Simulation summary

HSE06 predicts that MoNbW₄ (space group C2/m, monoclinic) has a B0 of 300 GPa.
GGA-PBEsol gives Co₂GeLaSi (space group I4mm, tetragonal) a B0 of 128 GPa.